an isolated pair of neutral H and Pb atoms, lowest electronic state found / scalar-relativistic r²SCAN / gap from the lowest to the next electron configuration found with the atoms 0.4 Å apart: 0.94 eV / gap from the lowest to the next electron configuration found with the atoms 0.45 Å apart: 0.91 eV / gap from the lowest to the next electron configuration found with the atoms 0.5 Å apart: 0.89 eV / gap from the lowest to the next electron configuration found with the atoms 0.6 Å apart: 0.82 eV / gap from the lowest to the next electron configuration found with the atoms 0.7 Å apart: 0.62 eV / gap from the lowest to the next electron configuration found with the atoms 0.8 Å apart: 0.30 eV
aqueous [MnCl(H2O)5]²⁺, octahedral, quintet / B3LYP-D4/C-PCM with no outer waters / O–H bond length of the H with the most positive partial charge: 0.975 Å / ZPE correction: 328.5 kJ/mol / coordination number of the Mn center: 6